{"compound": "breakdown of the cyclopentadienyl complex Al(N(CH₃)₂)2(Cp) into Al(N(CH₃)₂)(Cp) and N(CH₃)₂ (all adsorbed) on the aluminum/rhodium-terminated (110) face of RhAl", "method": "RPBE//rev-vdW-DF2", "activation barrier from the adsorbed reactant [eV]": 0.28, "energy of the transition state relative to the gas-phase reactant [eV]": -0.01}
{"compound": "reduced-density amorphous InGaZnO₄ (ρ = 4.75 g cm⁻³)", "system": "O atom (neighbours Ga at 1.86 Å (which has 4 O), Zn at 1.95 Å (4 O), In at 2.04 Å (5 O); 2.72 Å from the defect) at interstitial H (charge -1; as H on metal; nearest metals Ga at 1.7 Å, Zn at 1.7 Å, Zn at 3.4 Å, In at 3.6 Å and Zn at 3.6 Å)", "method": "LAK on r2SCAN geometries", "remark": "such values missed their lab check; a learned potential made the glass; usually not the lowest form at this charge", "quadrupole coupling C_Q of ¹⁷O [MHz]": 4.35, "field-gradient asymmetry η": 0.54}
{"compound": "a-TiO₂ with a surface OH coverage of 4.1 per nm²", "system": "reaction HfCl4 → HfCl4* (between the inhibitors) at a full inhibitor layer of 3-hexyne (bound by hexyne + H* → C6H11*; 2.7 per nm²), 1.46 nm² cell", "method": "r2SCAN+rVV10", "remark": "not checked against measurements; a lower path may exist; one patch of a glass that a learned potential made; the top may be a constrained point on the way into the layer", "transition-state energy (relative to the separated reactants) [eV]": -0.28, "activation barrier (from the adsorbed state) [eV]": 1.65}
{"compound": "Ru", "space_group": "P63/mmc", "system": "interstitial N", "method": "r2SCAN meta-GGA", "remark": "not checked against measurements", "formation energy relative to that of N's most stable site [eV]": 0.00}
{"compound": "bare (010) β-Ga₂O₃", "system": "surface O atom (bonded to 2 Ga, and to Si of the adsorbate; 0.2 Å above the adsorbate-free surface's top heavy atom) beside the adsorbed product of the step SiMe3(NMe2) → SiMe3* + NMe2*, coverage 0.73 per nm²", "method": "r2SCAN+rVV10", "remark": "the surface is metastable, as it has a lower form; the product may have lower forms", "shortest bond length O-Ga [Å]": 1.93, "longest bond length O-Ga [Å]": 2.11, "bond length O-Si (to the adsorbate) [Å]": 1.69}
{"compound": "Mo(110), with half a layer of O in threefold hollows (2×1)", "system": "Cl atom (bonded to 3 Mo of the surface) of reacted HfCl4 (split into Cl3Hf (on Mo and O) and Cl (on Mo)), coverage 0.89 per nm²", "method": "RPBE ΔSCF on r2SCAN+rVV10 geometries", "remark": "not checked against measurements; other products may be lower", "core-level Cl 2p3/2 binding-energy shift (relative to Cl bonded to Hf in gaseous HfCl4, after adding the adsorbate-free surface's work function) [eV]": -2.23}
{"compound": "OSG network (SiCOH) of composition Si₂₇C₁₈O₄₅H₅₄ with 1.5 silicon atoms per CH3 group", "system": "one Ar atom, at one cell's lowest site, centred 2.79 Å from the nearest atom of the undisturbed glass, closest contact Ar to H 2.89 Å", "method": "r2SCAN on r2SCAN+rVV10 geometries", "remark": "not checked against measurements; the glass is a bond-switching model", "solution energy (from the free gas, negative if bound) [eV]": -0.07}
{"compound": "Σ53 (6-41)[11-2] symmetric tilt grain boundary in diamond-cubic Si", "method": "r2SCAN meta-GGA", "remark": "not checked against measurements; may depend on the cell's size", "grain boundary energy [J/m²]": 0.552, "excess volume per area [Å]": 0.06}
{"compound": "cubic copper", "space_group": "Fm3̄m", "system": "Mo_Cu–S_Cu defect pair, 108-site supercell, 3.92 Å apart, on lattice sites 3.57 Å apart, sharing no host neighbours", "method": "r2SCAN meta-GGA", "change in the relaxation volume on pairing [Å³]": 1.0, "largest displacement of a host atom [Å]": 0.07, "Bader charge of Mo [e]": 0.53, "shortest Mo-Cu distance [Å]": 2.55, "displacement of Mo off the lattice site [Å]": 0.06, "Bader charge of S [e]": -0.72}
{"compound": "O vacancy with added 2 H near the interface of HfO2 on Si(001)", "system": "0.3 Å into the amorphous HfO2 from interface 1, the upper (001) face of Si against HfO2", "method": "HISS", "remark": "one site in one model; a metastable level in HSE06; the passivant doesn't stay bonded at the defect; its depth differs with its charge; the same calculation in HSE06 missed its lab check", "transition level above valence band of Si (+4/+3) [eV]": 0.18}
{"compound": "wurtzite AlN with Mg on 25% of the cation sites and Zr on 25% of the cation sites, with the dopants filling adjacent basal planes in turn", "system": "stress-free, Al24Mg12Zr12N48 cell", "method": "r2SCAN+rVV10", "remark": "not checked against measurements", "lattice constant a [Å]": 3.273, "lattice constant c [Å]": 5.251}
{"compound": "Zr(NMe2)4 adsorbed on bare Rh(111)", "system": "coverage 1.01 per nm², intact", "method": "vdW-DF2", "shortest bond from adsorbate Zr to surface Rh [Å]": 2.90}